{"formula": "RbCo2RhCl8", "sg": "#148", "xc": "r²SCAN+U+rVV10", "net moment [μB/atom]": 0.50}
{"formula": "FePd2Pt3", "sg": "#65", "xc": "r²SCAN", "net moment [μB/atom]": 0.85}
{"formula": "Ca2Ru3O8", "sg": "#12", "xc": "r²SCAN", "net moment [μB/atom]": 0.00}
{"formula": "VMoGaC", "sg": "#186", "xc": "r²SCAN", "net moment [μB/atom]": 0.00}
{"formula": "Fe2Pd5Pt5", "sg": "C2/m", "xc": "r²SCAN", "net moment [μB/atom]": 0.86}
{"formula": "Hf4VZn3", "sg": "P4/mmm", "xc": "r²SCAN", "net moment [μB/atom]": 0.00}
{"formula": "Na3Cd2UO6", "sg": "#12", "xc": "r²SCAN+U", "net moment [μB/atom]": 0.08}
{"formula": "RbAgMnBr6", "sg": "#149", "xc": "r²SCAN+U+rVV10", "net moment [μB/atom]": 0.33}
{"formula": "Tl2PaBr4F2", "sg": "#12", "xc": "r²SCAN+rVV10", "net moment [μB/atom]": 0.11}
{"formula": "MnCoNi4", "sg": "#47", "xc": "r²SCAN", "net moment [μB/atom]": 1.36}
{"formula": "eta-W4Fe2C", "xc": "r²SCAN", "net moment [μB/atom]": 0.60}
{"formula": "LaNi3In2", "sg": "#189", "xc": "r²SCAN", "net moment [μB/atom]": 0.08}
{"formula": "AmBrCl", "sg": "Pnma", "xc": "r²SCAN+rVV10", "net moment [μB/atom]": 2.33}
{"formula": "Cr2Rh3Ir3", "sg": "#47", "xc": "r²SCAN", "net moment [μB/atom]": 0.36}
{"formula": "Ba2MnZrO6", "sg": "#225", "xc": "r²SCAN+U", "net moment [μB/atom]": 0.00}
{"formula": "KBe3VF9", "sg": "#188", "xc": "r²SCAN+U", "net moment [μB/atom]": 0.00}
{"formula": "Ac2MnSnS6", "sg": "#14", "xc": "r²SCAN", "net moment [μB/atom]": 0.00}
{"formula": "Rb2AgU3S8", "sg": "Cm", "xc": "r²SCAN+rVV10", "net moment [μB/atom]": 0.36}
{"formula": "GaAl2SnSe6", "sg": "C2/c", "xc": "r²SCAN+rVV10", "net moment [μB/atom]": 0.00}
{"formula": "Y2FeIrO7", "sg": "#74", "xc": "r²SCAN+U", "net moment [μB/atom]": 0.27}
{"formula": "Tl5V3Cl12", "sg": "#189", "xc": "r²SCAN+U+rVV10", "net moment [μB/atom]": 0.40}
{"formula": "NaPb2PuBr8", "sg": "#2", "xc": "r²SCAN+rVV10", "net moment [μB/atom]": 0.42}
{"formula": "Ra4CoRe2O12", "sg": "R-3m", "xc": "r²SCAN+U", "net moment [μB/atom]": 0.16}
{"formula": "LaPuCl6", "sg": "#174", "xc": "r²SCAN+rVV10", "net moment [μB/atom]": 0.62}
{"formula": "SrGdAgTe3", "sg": "Cmcm", "xc": "r²SCAN+rVV10", "net moment [μB/atom]": 0.00}
{"formula": "La2MgMnSe5", "sg": "#36", "xc": "r²SCAN", "net moment [μB/atom]": 0.00}
{"formula": "Ba12Pd6Au", "sg": "#204", "xc": "r²SCAN", "net moment [μB/atom]": 0.14}
{"formula": "Tl3NpGe2Se6", "sg": "#12", "xc": "r²SCAN+rVV10", "net moment [μB/atom]": 0.00}
{"formula": "Na2PaHfTe4", "sg": "#10", "xc": "r²SCAN+rVV10", "net moment [μB/atom]": 0.32}
{"formula": "UW3O11", "sg": "#51", "xc": "r²SCAN+U", "net moment [μB/atom]": 0.11}
{"formula": "Co3Cu2Ga8", "sg": "#65", "xc": "r²SCAN", "net moment [μB/atom]": 0.00}
{"formula": "SrFe4Ge6", "sg": "I-42m", "xc": "r²SCAN", "net moment [μB/atom]": 0.00}